Simulation summary

[r²SCAN+rVV10] Mo4TiSe8Te2 in P3m1, on the lattice of Hf4TiSe8Te2: mean distance to the nearest neighbour = 2.634 Å, mean distance from the Mo site to its 6 nearest neighbours = 2.659 Å
[r²SCAN+D3(BJ)] GeSe₂ (germanium diselenide) in R-3m, no. 166, on the lattice of HfSe2: mean distance to the nearest neighbour = 2.606 Å, mean distance from the Ge site to its 6 nearest neighbours = 2.606 Å